DFT results

According to diffusion Monte Carlo on cohesion (with LDA's fixed nodes, against r2SCAN), Al2SiTe [I-42d] has a correction by diffusion Monte Carlo to the cohesive energy of 0.03 eV per atom.
According to diffusion Monte Carlo on cohesion (with LDA's fixed nodes, against r2SCAN), NaCaBr3 [R-3] has a correction by diffusion Monte Carlo to the cohesive energy of 0.05 eV per atom.
At the diffusion Monte Carlo on cohesion (with LDA's fixed nodes, against r2SCAN+rVV10) level, SbHPOBr3F6 [Pnma, no. 62] shows a correction by diffusion Monte Carlo to the cohesive energy of -0.05 eV per atom.
According to diffusion Monte Carlo on cohesion (with LDA's fixed nodes, against r2SCAN+rVV10), ilmenite potassium metaantimonate has a correction by diffusion Monte Carlo to the cohesive energy of -0.06 eV per atom.
According to diffusion Monte Carlo on cohesion (with LDA's fixed nodes, against r2SCAN), BaP3 [P2_1/c, no. 14] has a correction by diffusion Monte Carlo to the cohesive energy of -0.12 eV per atom.
At the diffusion Monte Carlo on cohesion (with LDA's fixed nodes, against r2SCAN) level, Mg3Se2S [P-3m1, no. 164] shows a correction by diffusion Monte Carlo to the cohesive energy of -0.03 eV per atom.
According to diffusion Monte Carlo on cohesion (with LDA's fixed nodes, against r2SCAN), BaAlSi5O2N7 [P1] has a correction by diffusion Monte Carlo to the cohesive energy of 0.06 eV per atom.
According to diffusion Monte Carlo on cohesion (with LDA's fixed nodes, against r2SCAN), As8S3 [R32] has a correction by diffusion Monte Carlo to the cohesive energy of -0.12 eV per atom.
At the diffusion Monte Carlo on cohesion (with LDA's fixed nodes, against r2SCAN) level, Al3O3N [R-3m] shows a correction by diffusion Monte Carlo to the cohesive energy of -0.01 eV per atom.
At the diffusion Monte Carlo on cohesion (with LDA's fixed nodes, against r2SCAN) level, As2Se5 [P21/c] shows a correction by diffusion Monte Carlo to the cohesive energy of -0.08 eV per atom.
According to diffusion Monte Carlo on cohesion (with LDA's fixed nodes, against r2SCAN), magnesium tetraphosphide (MgP4) [P2_1/c, no. 14] has a correction by diffusion Monte Carlo to the cohesive energy of -0.08 eV per atom.
At the diffusion Monte Carlo on cohesion (with LDA's fixed nodes, against r2SCAN) level, olivine-type Mg2SiS4 shows a correction by diffusion Monte Carlo to the cohesive energy of 0.00 eV per atom.